Computed values

We ran DFT-HSE06 on oxygen vacancy (V_O) close to the interface between amorphous HfO2 and amorphous InGa3Zn2O8 (5.0 Å from interface 1 in a-InGa3Zn2O8, coordinated by 2 Ga and 1 Zn) (remark: one site in one model; one charge is only metastable; includes a wider rearrangement of the stack; a lower structure may be missing; this method missed its lab check) and found that its thermodynamic charge-state transition energy (+2/+1) measured from the valence band top of amorphous InGa3Zn2O8 is 4.59 eV, its (+2/+1) charge transition level below the CBM of amorphous InGa3Zn2O8 is -1.73 eV, its thermodynamic charge-state transition energy (+2/+1) measured from the valence band top of amorphous HfO2 is 4.18 eV and its (+2/+1) charge transition level below the CBM of amorphous HfO2 is 1.38 eV.